Computed values

formula; symmetry; case; theory; remark; result
CaCu2O2; I4_1/amd; -; DFT (r2SCAN); -; energy of formation -1.56 eV per atom
NaZr2TiF11; C2/m; -; PBEsol+DMFT; -; "largest lasting moment of a d shell in the paramagnet 1.963 μB; largest instantaneous moment of a d shell 2.031 μB"
W2Mo4C5Si; P3m1; substitutional vanadium on the W site (6-fold site), with 16.7% vanadium; TASK; -; density of states within about 0.4 eV of the Fermi level 0.328 states/eV per atom
Mg2Lu Laves phase; -; (10-10)-oriented surface, 10.2 Å thin film; DFT (r2SCAN); -; work function 3.52 eV
Y5InGa2; Fmmm; substitutional Tl on the In site (TlIn), 1-in-4 replacement; MS-B86bl; doubtful: it includes the strain energy of another functional's geometry; substitution energy 0.04 eV
Hf5CN4; I4/mmm; -; PET-OMAD-S (machine-learned potential); -; energy of formation -1.78 eV per atom
MgZrPtAg; F-43m; substitutional Ta on the Zr site (TaZr), 1-in-8 replacement; BEEF-vdW; doubtful: it includes the strain energy of another functional's geometry; substitution energy 1.39 eV
GaAlSe3; C2/m; -; r2SCAN+D3(BJ); -; mean spacing of the layers 10.37 Å
LiNbO3-type zinc metagermanate; R3c; -; hybrid DFT (HSE06); -; "computed widest gap near the Fermi level 3.684 eV; computed gap between filled and empty levels 3.684 eV"
HfZr3O; R-3m; -; hybrid DFT (HSE06); -; density of states within about 0.4 eV of the Fermi level 0.580 states/eV per atom
WPd2; Immm; (100)-oriented surface, 4.1 Å thin film; DFT-PBEsol; -; work function 4.85 eV
BaMgSeSO8; R3; -; MACE-MPA-0 (machine-learned potential); -; "shear modulus (Hill average) 28.43 GPa; Young's modulus (Hill average) 70.90 GPa; highest zone-centre vibration of the computed cell 1052 cm⁻¹; energy of mixing from BaMgS2O8 and BaMgSe2O8 in the R-3 structure 4.634 meV/atom; Poisson's ratio (Hill average) 0.247; longitudinal speed of sound in a polycrystal 4.601 km/s"